{"formula": "C-type Y₂O₃", "case": "iron dopant on an yttrium site, charge +1, spin 2, on the Y site with 6 O at a mean 2.28 Å, about Ci symmetry, nucleus: Y with 6 O at 2.23 to 2.43 Å, 3.47 Å from the atom with the most spin, mean of 2 alike", "xc": "HSE", "remark": "hardly checked against measurements for such a metal; the isotropic part lacks core polarization", "isotropic ⁸⁹Y hyperfine coupling a [MHz]": -0.89, "axial ⁸⁹Y hyperfine coupling b (A∥ = a + 2b) [MHz]": -0.16}